First-principles data

- amorphous In-Ga-Zn oxide (In:Ga:Zn = 2:3:1), O atom (bonded to 1 In, 1 Ga and 2 Zn; 3.75 Å from the defect) at interstitial H (charge -1; as H on metal; nearest metals Zn at 1.6 Å, Zn at 1.8 Å, In at 2.6 Å, Ga at 3.1 Å and Ga at 3.4 Å): r2SCAN meta-GGA (remark: not checked against measurements; a learned potential made the glass; usually not the lowest form at this charge; includes a lasting rearrangement of the glass; without the cell's charged background, about 0.2 eV higher per unit of positive charge; with the core hole its sign may differ) initial-state oxygen 1s core-electron binding energy minus its mean value in the film without defects -0.14 eV, O 1s binding energy shift without final-state effects, relative to the same atom in the absence of the defect -0.14 eV
- amorphous InGaZnO_x (In/Ga/Zn molar ratio 3/1/1), O atom (bonded to 3 In and 1 Zn; 3.89 Å from the defect) at interstitial H (charge -1; as a hydroxyl; nearest metals In at 2.4 Å, In at 2.7 Å, In at 2.7 Å, In at 3.0 Å and Ga at 3.2 Å): r2SCAN meta-GGA (remark: not checked against measurements; a learned potential made the glass; the structure isn't a minimum in HSE06; it may ionize in a larger cell; metals trap two of the electrons, and in HSE06 such forms are almost never as stable as charge +1; without the cell's charged background, about 0.2 eV higher per unit of positive charge; with the core hole its sign may differ) initial-state oxygen 1s core-electron binding energy minus its mean value in the film without defects 0.11 eV, O 1s binding energy shift without final-state effects, relative to the same atom in the absence of the defect 0.20 eV
- a-InGaO (In:Ga = 1:5), O atom (bonded to 2 In and 1 Ga; 3.44 Å from the defect) at an O vacancy holding two H (charge +2; as one H on metal and a hydroxyl; the missing O was bonded to 3 Ga; nearest metals Ga at 1.8 Å, Ga at 2.1 Å, Ga at 2.1 Å, Ga at 3.1 Å and Ga at 3.6 Å): r2SCAN meta-GGA (remark: not checked against measurements; a learned potential made the glass; without the cell's charged background, about 0.2 eV higher per unit of positive charge; with the core hole its sign may differ) initial-state oxygen 1s core-electron binding energy minus its mean value in the film without defects 0.12 eV, O 1s binding energy shift without final-state effects, relative to the same atom in the absence of the defect 0.39 eV
- a-GaZnO (Ga:Zn = 1:5), O atom (bonded to 4 Zn; 3.32 Å from the defect) at interstitial H (charge +1; as a hydroxyl; nearest metals Zn at 2.4 Å, Zn at 2.6 Å, Zn at 3.1 Å, Ga at 3.1 Å and Zn at 3.1 Å): r2SCAN meta-GGA (remark: not checked against measurements; a learned potential made the glass; without the cell's charged background, about 0.2 eV higher per unit of positive charge; with the core hole its sign may differ) initial-state oxygen 1s core-electron binding energy minus its mean value in the film without defects 0.10 eV, O 1s binding energy shift without final-state effects, relative to the same atom in the absence of the defect -0.01 eV
- amorphous InGaZnO_x (In/Ga/Zn molar ratio 1/3/6), O atom (bonded to 2 Ga and 1 Zn; 2.81 Å from the defect) at an O vacancy (charge +2; the missing O was bonded to 2 Ga and 2 Zn; nearest metals Zn at 2.1 Å, Ga at 2.5 Å, Zn at 2.5 Å, Ga at 3.3 Å and Ga at 3.3 Å): r2SCAN meta-GGA (remark: not checked against measurements; a learned potential made the glass; includes a lasting rearrangement of the glass; without the cell's charged background, about 0.2 eV higher per unit of positive charge; with the core hole its sign may differ) initial-state oxygen 1s core-electron binding energy minus its mean value in the film without defects 0.14 eV, O 1s binding energy shift without final-state effects, relative to the same atom in the absence of the defect -0.30 eV
- a-InGaO (In:Ga = 1:2), O atom (bonded to 1 In and 2 Ga; 3.94 Å from the defect) at an O vacancy (charge +2; the missing O was bonded to 2 In and 2 Ga; nearest metals Ga at 2.3 Å, In at 2.4 Å, Ga at 2.4 Å, In at 2.4 Å and Ga at 3.3 Å): r2SCAN meta-GGA (remark: not checked against measurements; a learned potential made the glass; without the cell's charged background, about 0.2 eV higher per unit of positive charge; with the core hole its sign may differ) initial-state oxygen 1s core-electron binding energy minus its mean value in the film without defects -0.04 eV, O 1s binding energy shift without final-state effects, relative to the same atom in the absence of the defect 0.07 eV
- amorphous InGaZnO_x (In/Ga/Zn molar ratio 2/1/2), O atom (neighbours Ga at 1.89 Å (which has 4 O), Ga at 1.90 Å (5 O), In at 2.33 Å (6 O), In at 2.48 Å (6 O)), defect-free, quenched sample 7: r2SCAN meta-GGA (remark: not checked against measurements; a learned potential made the glass) initial-state oxygen 1s core-electron binding energy minus its mean value in the film without defects 0.79 eV
- a-GaZnO (Ga:Zn = 1:2), O atom (bonded to 4 Zn; 2.99 Å from the defect) at an O vacancy holding two H (charge 0; as two H on metals; the missing O was bonded to 1 Ga and 3 Zn; nearest metals Ga at 1.8 Å, Zn at 2.1 Å, Zn at 2.2 Å, Zn at 3.1 Å and Zn at 3.2 Å): r2SCAN meta-GGA (remark: not checked against measurements; a learned potential made the glass; includes a lasting rearrangement of the glass; with the core hole its sign may differ) initial-state oxygen 1s core-electron binding energy minus its mean value in the film without defects -0.38 eV, O 1s binding energy shift without final-state effects, relative to the same atom in the absence of the defect -0.07 eV